First-principles data

an O vacancy with added N near the interface of amorphous Al2O3 on ZnO(11-20), 0.5 Å into the ZnO from interface 1 by HISS (remark: one site in one model; a metastable level in HSE06; includes a wider rearrangement of the stack; the same calculation in HSE06 missed its lab check) -> (+3/+2) charge transition level above the VBM of ZnO 2.35 eV